{"formula": "Nb2Ni2Ir", "sg": "P4/mbm", "xc": "r²SCAN", "Nb 4d contribution to N(EF) in states per eV per Nb atom": 0.47, "Ni 3d contribution to N(EF) in states per eV per Ni atom": 0.24, "Ir 5d contribution to N(EF) in states per eV per Ir atom": 0.15}
{"formula": "orthorhombic titanium aluminum boride (TiAlB4)", "sg": "Immm, no. 71", "xc": "r²SCAN", "Ti 3d contribution to N(EF) in states per eV per Ti atom": 0.69, "Al 3p contribution to N(EF) in states per eV per Al atom": 0.029, "B 2p contribution to N(EF) in states per eV per B atom": 0.097}
{"formula": "orthorhombic intermetallic Ba3Al2Sn3", "sg": "Cmcm, no. 63", "xc": "r²SCAN", "Ba 5d contribution to N(EF) in states per eV per Ba atom": 0.30, "Al 3p contribution to N(EF) in states per eV per Al atom": 0.13, "Sn 5s contribution to N(EF) in states per eV per Sn atom": 0.020, "Sn 5p contribution to N(EF) in states per eV per Sn atom": 0.21}
{"formula": "tetragonal intermetallic Ca3Ag2Au", "sg": "P4/mmm, no. 123", "xc": "r²SCAN", "Ca 3d contribution to N(EF) in states per eV per Ca atom": 0.81, "Ag 4d contribution to N(EF) in states per eV per Ag atom": 0.030, "Au 5d contribution to N(EF) in states per eV per Au atom": 0.051}
{"formula": "hexagonal intermetallic SrFe2Al9", "sg": "P6/mmm, no. 191", "xc": "r²SCAN", "Sr 4d contribution to N(EF) in states per eV per Sr atom": 0.15, "Fe 3d contribution to N(EF) in states per eV per Fe atom": 0.92, "Al 3p contribution to N(EF) in states per eV per Al atom": 0.26}
{"formula": "tetragonal intermetallic Rh2TiGa", "sg": "I4/mmm, no. 139", "xc": "r²SCAN", "Rh 4d contribution to N(EF) in states per eV per Rh atom": 0.22, "Ti 3d contribution to N(EF) in states per eV per Ti atom": 0.40, "Ga 4s contribution to N(EF) in states per eV per Ga atom": 0.014, "Ga 4p contribution to N(EF) in states per eV per Ga atom": 0.16}
{"formula": "monoclinic intermetallic Ba2Ir2InSn3", "sg": "Cm, no. 8", "xc": "r²SCAN", "Ba 5d contribution to N(EF) in states per eV per Ba atom": 0.43, "Ir 5d contribution to N(EF) in states per eV per Ir atom": 0.56, "In 5s contribution to N(EF) in states per eV per In atom": 0.059, "In 5p contribution to N(EF) in states per eV per In atom": 0.42, "Sn 5s contribution to N(EF) in states per eV per Sn atom": 0.045, "Sn 5p contribution to N(EF) in states per eV per Sn atom": 0.42}
{"formula": "Ca3Ga5Al6", "sg": "Pmmn", "xc": "r²SCAN", "Ca 3d contribution to N(EF) in states per eV per Ca atom": 0.24, "Ga 4s contribution to N(EF) in states per eV per Ga atom": 0.040, "Ga 4p contribution to N(EF) in states per eV per Ga atom": 0.26, "Al 3p contribution to N(EF) in states per eV per Al atom": 0.18}
{"formula": "hexagonal thorium gold silicide (Th2AuSi3)", "sg": "P-6m2, no. 187", "xc": "r²SCAN", "Th 6d contribution to N(EF) in states per eV per Th atom": 0.38, "Th 5f contribution to N(EF) in states per eV per Th atom": 0.30, "Au 5d contribution to N(EF) in states per eV per Au atom": 0.047, "Si 3p contribution to N(EF) in states per eV per Si atom": 0.15}
{"formula": "hexagonal Ti4GaSiN2", "sg": "P-6m2, no. 187", "xc": "r²SCAN", "Ti 3d contribution to N(EF) in states per eV per Ti atom": 0.80, "Ga 4s contribution to N(EF) in states per eV per Ga atom": 0.006, "Ga 4p contribution to N(EF) in states per eV per Ga atom": 0.14, "Si 3p contribution to N(EF) in states per eV per Si atom": 0.19, "N 2p contribution to N(EF) in states per eV per N atom": 0.049}
{"formula": "TaCoGa", "sg": "P-6m2", "xc": "r²SCAN", "Ta 5d contribution to N(EF) in states per eV per Ta atom": 0.69, "Co 3d contribution to N(EF) in states per eV per Co atom": 0.66, "Ga 4s contribution to N(EF) in states per eV per Ga atom": 0.017, "Ga 4p contribution to N(EF) in states per eV per Ga atom": 0.19}
{"formula": "La2Ni4InGe3", "sg": "P-4m2", "xc": "r²SCAN", "La 5d contribution to N(EF) in states per eV per La atom": 0.75, "La 4f contribution to N(EF) in states per eV per La atom": 0.080, "Ni 3d contribution to N(EF) in states per eV per Ni atom": 0.70, "In 5s contribution to N(EF) in states per eV per In atom": 0.041, "In 5p contribution to N(EF) in states per eV per In atom": 0.44, "Ge 4s contribution to N(EF) in states per eV per Ge atom": 0.030}
{"formula": "orthorhombic scandium rhodium germanide (ScRhGe)", "sg": "Ima2, no. 46", "xc": "r²SCAN", "Sc 3d contribution to N(EF) in states per eV per Sc atom": 0.50, "Rh 4d contribution to N(EF) in states per eV per Rh atom": 0.47, "Ge 4s contribution to N(EF) in states per eV per Ge atom": 0.022, "Ge 4p contribution to N(EF) in states per eV per Ge atom": 0.26}
{"formula": "Na3Cr3TaSe8", "sg": "R-3m", "xc": "r²SCAN", "Cr 3d contribution to N(EF) in states per eV per Cr atom": 0.20, "Ta 5d contribution to N(EF) in states per eV per Ta atom": 1.22, "Se 4p contribution to N(EF) in states per eV per Se atom": 0.061}
{"formula": "ZrMn3Rh4", "sg": "Im-3m", "xc": "r²SCAN", "Zr 4d contribution to N(EF) in states per eV per Zr atom": 0.25, "Mn 3d contribution to N(EF) in states per eV per Mn atom": 0.34, "Rh 4d contribution to N(EF) in states per eV per Rh atom": 0.38}
{"formula": "tetragonal calcium titanium palladium arsenide (Ca2TiPd3As4)", "sg": "P-4m2, no. 115", "xc": "r²SCAN", "Ca 3d contribution to N(EF) in states per eV per Ca atom": 0.15, "Ti 3d contribution to N(EF) in states per eV per Ti atom": 1.47, "Pd 4d contribution to N(EF) in states per eV per Pd atom": 0.17, "As 4s contribution to N(EF) in states per eV per As atom": 0.033, "As 4p contribution to N(EF) in states per eV per As atom": 0.21}